Simulation summary

With r2SCAN meta-GGA, we obtain for Al8BeZn3O16 (I-42d) a formation energy of -2.97 eV per atom.

With r2SCAN meta-GGA, we obtain for Zr8O3N (C2/m) a calculated band gap of 0.00 eV.

Calculations on a Ti18Li8N27(0001) slab (P-31m) with r2SCAN meta-GGA yield a work function of 3.94 eV.

With r2SCAN meta-GGA, we obtain for L12 YAl3 (Pm-3m) a density of 3.69 g/cm³, an energy above competing phases of 29 meV/atom and a states at Fermi level of 0.27 per eV per atom. Experiment gives YAl3 (phase not stated) a density of 3.613 g/cm³ (X-ray density).

With r2SCAN+rVV10, we obtain for TlBaCaY(C2O4)4·8H2O (C2) a net magnetic moment of 0.00 μB per atom.

Calculations on Cu6La9Sr2BaN12 (Amm2) (species: N2) with r2SCAN meta-GGA yield a mean energy to give off all its N2 of 5.05 eV per molecule and a mass that it can give off as N2 of 8.0 %.

With r2SCAN meta-GGA, we obtain for a Nb3BiNa9K3O16(11-20) slab (R3m) a surface energy of 0.67 J/m².

Calculations on M'-YTaO4 (P2/c) with r2SCAN meta-GGA yield a static dielectric constant of 15.9.